Simulation summary

When HgPbSe2 (space group R-3m, no. 166) is calculated with DFT-r2SCAN, the mean density of states in a window of roughly ±0.2 eV centred on E_F is 0.139 states/eV per atom and the E − E(P3m1) is 51.98 meV/atom.
We ran DFT-PBEsol on ordered Ta2In0.5Ga0.5 (space group C2/m, no. 12) ((001) in-plane biaxial strain of +2%) and found that its mean density of states in a window of roughly ±0.2 eV centred on E_F is 0.800 states/eV per atom, its E_strain is 7.174 meV/atom and its average in-plane stress (tensile positive) is 3.347 GPa.
We ran DFT-HSE06 on Ge2Ta2W (space group P4/mbm, no. 127) ((001) in-plane biaxial strain of -1.5%) and found that its mean density of states in a window of roughly ±0.2 eV centred on E_F is 0.393 states/eV per atom.
We ran r²SCAN+SOC on Pd2Pt6In (space group Imm2) (+1.5% biaxial strain in the (100) plane) and found that its mean density of states in a window of roughly ±0.2 eV centred on E_F is 0.954 states/eV per atom.